First-principles data

Co1 Ni4 Pt4 (I4/mmm)
functional: rev-vdW-DF2
electronic density of states near the Fermi level (within about 0.4 eV): 1.453 states/eV per atom
spin polarisation near the Fermi level: -49.10 %
maximum atom-resolved spin moment: 1.795 μB